Computed values

Formula; Space group; System; Method; Remark; Result
SrCo2PAs; I4mm; (100) surface, 7.6 Å film; r²SCAN; doubtful; DOS spin polarization near E_F -29.11 %
VFePt2; Pmmn, orthorhombic; (100)-oriented surface, 8.6 Å thick film; PBEsol; doubtful; net magnetization 0.42 μ_B/atom
InGa6AlN8; F-43m, cubic; neutral Va_Ga, 32-atom simulation cell; r²SCAN; -; "cell spin magnetic moment 3.001 μ_B; maximum local spin moment 0.502 μ_B"
Cd3HgS4; P-4m2; P substituting for S (next to 4 Cd), 1 in 16; r²SCAN; -; ΔE_sub 2.55 eV
HfGe2; Cmcm; (100) surface, 3.8 Å film; r²SCAN; -; electron work function 4.50 eV
Ag6Cu; R-3m, rhombohedral; (11-20)-oriented surface, 4.3 Å thick film; PET-MAD-S 1.6 (machine-learned potential); -; specific surface energy 1.17 J m-2
Ga3AlP2Sb2; R3m, rhombohedral; -; SevenNet-0 (machine-learned potential); -; enthalpy of formation -0.24 eV atom⁻¹
La2Pd2SiAs; P-6m2, hexagonal; (11-20)-oriented surface, 8.6 Å thick film; r²SCAN; -; "mean nearest-neighbour distance 2.650 Å; geometric slab thickness excluding atomic radii 6.821 Å; closest atom–atom distance 2.429 Å"
BaCu2GeS3Se; P1, triclinic; -; LC-ωPBE+SOC; -; "calculated largest gap near E_F 6.543 eV; calculated energy gap between occupied and unoccupied states 6.543 eV"
CaMnCl6; C2; sheet, 2 layers; r2SCAN+rVV10; -; net magnetization 0.38 μ_B/atom
TiGaO3; R3c, rhombohedral; -; PBEsol; -; mean atomic volume 10.2 A^3/atom
Pd4Au5; I4/mmm, tetragonal; (100)-oriented surface, 8.5 Å thick film; MS0; doubtful: it includes the strain energy of another functional's geometry; specific surface energy 1.60 J m-2